First-principles data

compound; space group; case; method; remark; result
Ti3PdAl2; -; film, in (100) orientation,, thickness ≈ 10 Å, indexed as {110} in the underlying tetragonal cell, Ga substituted for the outermost Al; DFT-r2SCAN; doubtful; magnetization M 0.41 μB per atom
Ga2Al2NP3; P3m1; neutral P-on-Ga antisite defect (next to 1 N), 32-atom simulation cell, with respect to the elemental phases; DFT-r2SCAN; doubtful; defect formation enthalpy ΔHf 2.42 eV
Ca2Pt3PdGe4; C222; -; EV93; -; mean density of states in a window of roughly ±0.4 eV centred on EF 0.465 states/eV per atom
rutile VO2; P42/mnm; S on the O site, 1 of 16 replaced; DFT-PBEsol; -; substitution energy E_sub 3.94 eV